Calculated properties

formula  space group  method  remark  net magnetic moment μ [μB/atom]
CdCaSr  P4_2/mcm  DFT-r2SCAN  -  0.00
CoAlGe  Pnma  DFT-r2SCAN  -  0.00
FeCaF5  C2/c  r2SCAN+U+rVV10  -  0.00
AlSrNaH6  F-43m  r2SCANh  -  0.00
FeMnYO4  C2/m  DFT-r2SCAN  -  0.00
K2MnP2O7  P1  r2SCAN+U  -  0.00
NaTl3VCl6  R-3m  r2SCAN+U  the magnetic order is undecided  0.00
RbCdGeAs2  P-1  DFT-r2SCAN  -  0.00
FeCuO3  R-3  r2SCAN+U  -  0.60
hexagonal Pd2Ge  -  DFT-PBE  -  0.00
CaLiP7  P2_13  DFT-HSE06  -  0.00
Hf2CdSrS6  P-31m  r2SCAN+rVV10  -  0.00
SnMgNa2S4  I-4  r2SCAN+rVV10  -  0.00
InZn2AgTe4  I-42m  r2SCAN+rVV10  -  0.00
NbRb2OCl5  I4mm  r2SCANh  -  0.00
Al7Pt2Ir2Rh2  R-3m  DFT-r2SCAN  -  0.00
KGe3NbO9  P-6c2  r2SCAN+rVV10  -  0.00
P2BrCl7  P2_1  DFT-r2SCAN  -  0.00
Cu3PS4  Pmn21  DFT-PBE  -  0.00
SnLa2Se3  P-4m2  DFT-HSE06  -  0.00
Ta3Ti2C4F  P-3m1  r2SCAN+rVV10  -  0.00
Ga4Ru7Fe4Re  P-43m  DFT-r2SCAN  -  0.00
Mn2KF6  Fd-3m  DFT-PBE  -  1.00
Ba9Ni  P1  DFT-PBEsol  -  0.00